DFT results

When orthorhombic Ba3Al2P4 [Pnma, orthorhombic] is calculated with DFT-r2SCAN, the E_f is -1.2 eV atom⁻¹.

We ran DFT-r2SCAN on monoclinic GdAg9Au17 [Cm, monoclinic] and found that its E_f is -0.1 eV atom⁻¹.